Calculated properties

Crystal; System; Functional; Remark; Result
a-Si3N4 with 4.3 NH2/nm² and 4.3 NH/nm²; "reaction C3H7Cl2Si* + H2 → C3H8Cl2Si + H* at a full inhibitor layer of trichloro(propyl)silane (bound by Si(nPr)Cl3 + H* → SiC3H7Cl2* + HCl; 2.6 per nm²), lateral cell area: 1.16 nm²"; rev-vdW-DF2//r²SCAN+rVV10; "r2SCAN+rVV10 missed its lab check on layers' densities and losses; a higher saddle may lie on the way; its edge-sharing tetrahedra may be unusually reactive; one patch of a glass that a learned potential made; the slab has a lower form"; "reaction barrier from the adsorbed state 1.99 eV; saddle-point energy relative to the isolated reactants 1.94 eV"
α-cristobalite SiO2(101) with 4.9 single silanols per nm²; "etch step (*CH2)(*O)2SiF + H2O(g) → (*CH2)(*O)SiF(OH) + *OH (H2O breaking the Si-O back bond; CH2 in place of one of the site's O neighbours), 1.63 nm² cell"; HSE06-D3(BJ)//r²SCAN+rVV10 with a CCSD(T) cluster correction; "r2SCAN+rVV10 missed its lab check on barriers; a higher saddle may lie on the way"; "activation energy Ea with respect to the adsorbed reactant state 1.90 eV; ΔETS vs. isolated reactants 1.29 eV; ΔE‡_rev 1.24 eV"
hydroxylated hexagonal La2O3(0001) (10.0 OH nm⁻²); reaction O-H* + AlMe2Cl → O-AlMeCl* + CH4 (first ligand exchange), 1.20 nm² slab cell; RPBE//r²SCAN+rVV10; "r2SCAN+rVV10 missed its lab check on barriers; a higher saddle may lie on the way; a lower path may exist"; "energy barrier measured from the adsorbed state 1.09 eV; energy of the transition state above the separated reactants -0.46 eV; reverse barrier from the adsorbed products 2.18 eV"
H/Ge(100)-(2×1) with H-Ge-Ge-H dimers; etch step (*Ge)2(*GeH)GeH + NH3(g) → (*Ge)(*GeH)GeH(NH2) + *GeH (NH3 breaking the Ge-Ge back bond), periodic slab with a lateral area of 1.28 nm²; rev-vdW-DF2//r²SCAN+rVV10; r2SCAN+rVV10 missed its lab check on barriers; "activation energy Ea with respect to the adsorbed reactant state 1.65 eV; ΔETS vs. isolated reactants 1.40 eV; ΔE‡_rev 0.43 eV; overall reaction barrier, taken as the greatest climb from any state to one after it 1.65 eV"
F/Si(100)-(2×1) with F-Si-Si-F dimers; "etch step (*Ge)(*Si)(*SiF)SiF + HF(g) → (*Ge)(*SiF)SiF2 + *SiH (HF breaking the Si-Si back bond; Ge in place of one of the site's Si neighbours), periodic slab with a lateral area of 1.18 nm²"; r²SCAN+rVV10; this method missed its lab check on barriers; "activation energy Ea with respect to the adsorbed reactant state 1.55 eV; ΔETS vs. isolated reactants 1.12 eV; ΔE‡_rev 1.96 eV"
bare W(110); "reaction SiMe3(NMe2) → C5H14NSi* + H* (by C-H scission; SiMe3(NMe2) = (dimethylamino)trimethylsilane), 1.13 nm² cell"; rev-vdW-DF2//r²SCAN+rVV10; r2SCAN+rVV10 missed its lab check on barriers; "reaction barrier from the adsorbed state 0.34 eV; saddle-point energy relative to the isolated reactants -0.77 eV"
amorphous HfO2 with 6.7 OH per nm²; "reaction C4H7O2* + H* → nPrCOOH at a full inhibitor layer of butanoic acid (bound by nPrCOOH + OH* → C4H7O2* + H2O; 5.0 per nm²), 1.19 nm² cell"; optB88-vdW//r²SCAN+rVV10; "r2SCAN+rVV10 missed its lab check on layers' densities and losses; one patch of a glass that a learned potential made"; "reaction barrier 1.30 eV; reaction energy before product desorption 1.30 eV; energy change of reaction, with the gaseous product released from the surface 2.64 eV; desorption energy E_des of the gas-phase product 1.34 eV"
Si0.5Ge0.5(001)-(2×1) with H background coverage around the reaction site, fully strained to Si (−2.0%); reaction Cl* + H* → HCl(g) (recombinative desorption) at neighbouring atoms of two dimers in one row (Ge-Cl and Ge-H), 2.36 nm² slab cell; rev-vdW-DF2//r²SCAN+rVV10; "r2SCAN+rVV10 missed its lab check on barriers; a state with two lone dangling bonds may have a lower, spin-polarized form; no saddle was found; one random arrangement of the alloy"; "activation energy Ea 2.27 eV; overall activation energy, largest rise from any state to a later one, with desorption included 2.27 eV"
amorphous Si2N2O with surface coverages of 1.7 nm⁻² for NH2, 3.4 nm⁻² for OH and 3.4 nm⁻² for NH; reaction O-H* + MoOCl4 → O-MoOCl3* + HCl, lateral cell area: 1.18 nm²; rev-vdW-DF2//r²SCAN+rVV10; "r2SCAN+rVV10 missed its lab check on barriers; its edge-sharing tetrahedra may be unusually reactive; one patch of a glass that a learned potential made; the slab has a lower form"; "reaction barrier from the adsorbed state 0.37 eV; saddle-point energy relative to the isolated reactants -0.60 eV"
amorphous Al2O3 with 7.2 OH per nm²; reaction acetone → C3H5O* + H* (as an enolate), 1.11 nm² cell; ωB97M-V//r²SCAN+rVV10; "r2SCAN+rVV10 missed its lab check on barriers; a lower path may exist; includes a surface proton's move; one patch of a glass that a learned potential made; other bonds change too; the slab has a lower form"; reaction barrier from the adsorbed state 1.27 eV
bare (010) surface of α-MoO3; ligand transfer O* + BF3 → O-BF2* + F*, which hands F to a top Mo atom (originally bonded to 6 O), lateral cell area of 1.29 nm²; HSE06-D3(BJ)//r²SCAN+rVV10; "not checked against measurements; a structure isn't fully relaxed; no saddle was found; the slab may be too thin"; "energy barrier from the adsorbed state 0.65 eV; overall activation barrier (maximum energy increase from any state to a subsequent one) 0.65 eV"
(110) CuCl surface; ligand transfer Cl* + H(Me2amd) → Me2amd* + HCl (Me2amd = N,N'-dimethylacetamidinate), which hands Me2amd to a top Cu atom (originally bonded to 3 Cl), lateral cell area of 1.60 nm²; RPBE//r²SCAN+rVV10; "r2SCAN+rVV10 missed its lab check on barriers; a higher saddle may lie on the way; the whole slab distorted, so it may not be the real surface"; "energy barrier from the adsorbed state 1.62 eV; ΔETS (relative to the separated reactants) 1.39 eV; reverse barrier from an intermediate 0.08 eV"
clean TiN(100); "reaction MoO2Br2 → MoO2Br* + Br* at a full inhibitor layer of acetylacetone (enol) (bound by Hacac → C5H7O2* + ½ H2; 3.4 per nm²), lateral cell area: 1.78 nm²"; rev-vdW-DF2//r²SCAN+rVV10; "not checked against measurements; from a constrained structure, not a true saddle; its electronic state is in doubt; the adsorbed precursor is ionized, so this holds only at about one per cell"; reaction barrier from the adsorbed state 1.14 eV
fluorinated m-ZrO2(-111), F areal density 18.0 × 10¹⁴ cm⁻²; ligand transfer F* + AlCl3 → Cl* + AlFCl2, which hands Cl to a top Zr atom (originally bonded to 5 F and 3 O), lateral cell area of 1.33 nm²; rev-vdW-DF2//r²SCAN+rVV10; "r2SCAN+rVV10 missed its lab check on barriers; a higher saddle may lie on the way; the starting site has a lower form; the surface is metastable, as it has a lower form"; "energy barrier from the adsorbed state 0.74 eV; ΔETS (relative to the separated reactants) -0.39 eV; reverse barrier from the adsorbed products 0.01 eV; overall energy barrier, desorption included (largest energy rise from any state to any later state) 1.28 eV"